Calculated properties

We ran r²SCAN+U on Li4Ni3Ti3Nb2O16 [P1] and found that its shear modulus is 61 GPa and its Young's modulus is 155 GPa. When petzite (Ag3AuTe2) is calculated with r²SCAN0, the magnetic moment per atom is 0.00 Bohr magnetons per atom. When Mg2Ni3Si Laves phase is calculated with r²SCAN, the magnetic moment per atom is 0.00 Bohr magnetons per atom. We ran r²SCAN on LiEuSn [Pnma, No. 62] and found that its maximum local magnetic moment is 6.83 μB, its saturation magnetic polarisation Js is 0.00 T, its modulus of the electron spin polarization P(EF) is 0.00 % and its E(lowest non-FM order) − E(FM) is -25 meV per magnetic atom.